Crystal & Space group & Case & Theory & Remark & Energy of formation [eV/atom] \\
\hline
TaNbSi2C4 & P3m1 & 2 + 2 superlattice & WC & doubtful: it includes the strain energy of another functional's geometry & 0.1 \\